Simulation summary

Calculations on an In atom (bonded to 5 O; to 6 O without the defect; 2.48 Å from the defect) at an O vacancy (charge +2; the missing O was bonded to 4 In; nearest metals In at 2.5 Å, In at 2.5 Å, In at 2.5 Å, In at 2.7 Å and In at 3.5 Å) in amorphous In2O3 with r²SCAN (remark: not checked against measurements; a learned potential made the glass; without the cell's charged background, about 0.2 eV higher per unit of positive charge; with the core hole its sign may differ) yield an initial-state contribution to the In 1s binding energy shift from the average over In atoms in the defect-free film of 0.48 eV and an initial-state contribution to the In 1s binding energy shift, referenced to the same atom with no defect present of 0.39 eV.
Calculations on an In atom (bonded to 5 O; 3.10 Å from the defect) at an O vacancy holding one H (charge -1; as H on metal; the missing O was bonded to 3 In and 1 Ga; nearest metals Ga at 1.9 Å, In at 2.4 Å, In at 2.6 Å, In at 2.7 Å and In at 3.1 Å) in amorphous indium gallium oxide with an atomic In:Ga ratio of 1:1 with r²SCAN (remark: not checked against measurements; a learned potential made the glass; it may ionize in a larger cell; metals trap two of the electrons, and in HSE06 such forms are almost never as stable as charge +1; includes a lasting rearrangement of the glass; without the cell's charged background, about 0.2 eV higher per unit of positive charge; with the core hole its sign may differ) yield an initial-state contribution to the In 1s binding energy shift from the average over In atoms in the defect-free film of -0.39 eV and an initial-state contribution to the In 1s binding energy shift, referenced to the same atom with no defect present of -0.26 eV.
With r²SCAN, we obtain for an In atom (with a share of the trapped electrons; neighbours O at 2.15, 2.15, 2.22, 2.23 and 2.50 Å; nearest metal In at 2.98 Å; 2.0 Å from the defect) at an O vacancy with one H 4.1 Å away (charge -1; as H on metal; the missing O was bonded to 2 Ga and 1 Zn; the metals nearest to the vacant site are In at 2.0 Å, In at 2.1 Å, In at 2.4 Å, Ga at 2.8 Å and Ga at 3.5 Å) in amorphous InGaZnO4 (remark: not checked against measurements; a learned potential made the glass; it may ionize in a larger cell; metals trap two of the electrons, and in HSE06 such forms are almost never as stable as charge +1; without the cell's charged background, about 0.2 eV higher per unit of positive charge; with the core hole its sign may differ) an initial-state contribution to the In 1s binding energy shift from the average over In atoms in the defect-free film of 0.14 eV and an initial-state contribution to the In 1s binding energy shift, referenced to the same atom with no defect present of 0.12 eV.
Calculations on an In atom (bonded to 4 O and 1 H; to 6 O without the defect; 1.87 Å from the defect) at interstitial H (charge -1; as H on metal; nearest metals Zn at 1.8 Å, In at 1.9 Å, Ga at 2.6 Å, Ga at 3.0 Å and In at 3.0 Å) in amorphous In-Ga-Zn-O (In:Ga:Zn = 3:2:1) with r²SCAN (remark: not checked against measurements; a learned potential made the glass; usually not the lowest form at this charge; without the cell's charged background, about 0.2 eV higher per unit of positive charge; with the core hole its sign may differ) yield an initial-state contribution to the In 1s binding energy shift from the average over In atoms in the defect-free film of 0.06 eV and an initial-state contribution to the In 1s binding energy shift, referenced to the same atom with no defect present of -0.22 eV.
With r²SCAN, we obtain for an In atom (neighbours O at 2.09, 2.12, 2.13, 2.18 and 2.21 Å; nearest metal Ga at 3.02 Å) in amorphous indium gallium oxide with an atomic In:Ga ratio of 2:1 (defect-free, quenched sample 7) (remark: not checked against measurements; a learned potential made the glass) an initial-state contribution to the In 1s binding energy shift from the average over In atoms in the defect-free film of 0.16 eV.
Calculations on an In atom (bonded to 5 O and 1 H; to 5 O without the defect; 1.89 Å from the defect) at interstitial H (charge -1; as H on metal; nearest metals In at 1.9 Å, Ga at 1.9 Å, Zn at 2.0 Å, Ga at 3.1 Å and Ga at 3.3 Å) in amorphous In-Ga-Zn-O (In:Ga:Zn = 1:3:2) with r²SCAN (remark: not checked against measurements; a learned potential made the glass; usually not the lowest form at this charge; without the cell's charged background, about 0.2 eV higher per unit of positive charge; with the core hole its sign may differ) yield an initial-state contribution to the In 1s binding energy shift from the average over In atoms in the defect-free film of 0.24 eV and an initial-state contribution to the In 1s binding energy shift, referenced to the same atom with no defect present of -0.20 eV.
Calculations on an In atom (bonded to 4 O; 3.63 Å from the defect) at an O vacancy holding one H (charge -1; as H on metal; the missing O was bonded to 4 In; nearest metals In at 1.7 Å, In at 2.4 Å, In at 2.5 Å, In at 2.5 Å and Zn at 2.8 Å) in amorphous indium zinc oxide with an atomic In:Zn ratio of 2:1 with r²SCAN (remark: not checked against measurements; a learned potential made the glass; it may ionize in a larger cell; metals trap two of the electrons, and in HSE06 such forms are almost never as stable as charge +1; includes a lasting rearrangement of the glass; without the cell's charged background, about 0.2 eV higher per unit of positive charge; with the core hole its sign may differ) yield an initial-state contribution to the In 1s binding energy shift from the average over In atoms in the defect-free film of 0.60 eV and an initial-state contribution to the In 1s binding energy shift, referenced to the same atom with no defect present of 0.21 eV.
With r²SCAN, we obtain for an In atom (bonded to 6 O; 3.01 Å from the defect) at interstitial H (charge -1; as a hydroxyl; nearest metals Ga at 2.5 Å, Zn at 2.7 Å, In at 2.7 Å, Ga at 3.0 Å and In at 3.0 Å) in amorphous In-Ga-Zn-O (In:Ga:Zn = 1:4:1) (remark: not checked against measurements; a learned potential made the glass; it may ionize in a larger cell; metals trap two of the electrons, and in HSE06 such forms are almost never as stable as charge +1; includes a lasting rearrangement of the glass; without the cell's charged background, about 0.2 eV higher per unit of positive charge; with the core hole its sign may differ) an initial-state contribution to the In 1s binding energy shift from the average over In atoms in the defect-free film of -0.15 eV and an initial-state contribution to the In 1s binding energy shift, referenced to the same atom with no defect present of -0.14 eV.
With r²SCAN, we obtain for an In atom (with a share of the trapped electrons; neighbours O at 2.11, 2.14, 2.23 and 2.51 Å; nearest metal Zn at 2.83 Å; 1.56 Å from the defect) at an O vacancy with one H 3.3 Å away (charge -1; as H on metal; the missing O was bonded to 2 In and 2 Zn; the metals nearest to the vacant site are In at 1.6 Å, Zn at 1.8 Å, Zn at 2.0 Å, Zn at 2.3 Å and Zn at 3.6 Å) in amorphous In-Ga-Zn oxide (In:Ga:Zn = 5:1:6) (remark: not checked against measurements; a learned potential made the glass; it may ionize in a larger cell; metals trap two of the electrons, and in HSE06 such forms are almost never as stable as charge +1; without the cell's charged background, about 0.2 eV higher per unit of positive charge; with the core hole its sign may differ) an initial-state contribution to the In 1s binding energy shift from the average over In atoms in the defect-free film of 0.27 eV and an initial-state contribution to the In 1s binding energy shift, referenced to the same atom with no defect present of 0.11 eV.
With r²SCAN, we obtain for an In atom (bonded to 5 O; 2.73 Å from the defect) at interstitial H (charge +1; as a hydroxyl; nearest metals In at 2.5 Å, In at 2.5 Å, In at 2.7 Å, Zn at 3.0 Å and In at 3.3 Å) in amorphous In-Ga-Zn-O (In:Ga:Zn = 2:1:2) (remark: not checked against measurements; a learned potential made the glass; without the cell's charged background, about 0.2 eV higher per unit of positive charge; with the core hole its sign may differ) an initial-state contribution to the In 1s binding energy shift from the average over In atoms in the defect-free film of -0.08 eV and an initial-state contribution to the In 1s binding energy shift, referenced to the same atom with no defect present of 0.16 eV.
With r²SCAN, we obtain for an In atom (with a share of the trapped electrons; neighbours O at 2.09, 2.10, 2.21 and 2.29 Å; nearest metal In at 2.97 Å; 1.62 Å from the defect) at an O vacancy (charge 0; the missing O was bonded to 4 In; nearest metals In at 1.6 Å, In at 1.9 Å, In at 2.0 Å, In at 2.7 Å and In at 3.6 Å) in amorphous In-Ga-Zn-O (In:Ga:Zn = 4:1:1) (remark: not checked against measurements; a learned potential made the glass; with the core hole its sign may differ) an initial-state contribution to the In 1s binding energy shift from the average over In atoms in the defect-free film of 0.36 eV and an initial-state contribution to the In 1s binding energy shift, referenced to the same atom with no defect present of 0.52 eV.
Calculations on an In atom (bonded to 6 O; 3.08 Å from the defect) at interstitial H (charge -1; as a hydroxyl; nearest metals Zn at 2.5 Å, Zn at 2.5 Å, Zn at 2.7 Å, Ga at 2.8 Å and In at 3.1 Å) in amorphous In-Ga-Zn oxide (In:Ga:Zn = 1:1:2) with r²SCAN (remark: not checked against measurements; a learned potential made the glass; it may ionize in a larger cell; metals trap two of the electrons, and in HSE06 such forms are almost never as stable as charge +1; includes a lasting rearrangement of the glass; without the cell's charged background, about 0.2 eV higher per unit of positive charge; with the core hole its sign may differ) yield an initial-state contribution to the In 1s binding energy shift from the average over In atoms in the defect-free film of -0.09 eV and an initial-state contribution to the In 1s binding energy shift, referenced to the same atom with no defect present of -0.19 eV.